Calculated properties

The etch step *ZrF4 + HF(g) → *ZrF4-F + H (on 1 O) (HF splitting its H-F bond) on fluorinated monoclinic ZrO2(-111), with 18.0 F per nm² (one Zr whose initial neighbour distances are O 1.97, O 1.99, O 2.24, F 2.02, F 2.07, F 2.16, F 2.36 Å, in a 1.33 nm² cell) was studied in rev-vdW-DF2//r2SCAN+rVV10 (remark: not checked against measurements; an adsorbed atom ends beneath the surface; other bonds change too; the surface is metastable, as it has a lower form), where its ΔE of the same dissociation, separated reactants to lowest-energy product found, bonding not necessarily as in the equation equals 0.15 eV.